DFT results

| Formula | Symmetry | System | Theory | Remark | B–O nearest-neighbour bond length for charge +3 [Å] | B–O nearest-neighbour bond length for charge +2 [Å] |
|---|---|---|---|---|---|---|
| B-Ta2O5 | C2/c | interstitial B | DFT-HSE06 | this charge state isn't settled | 1.38 | 1.37 |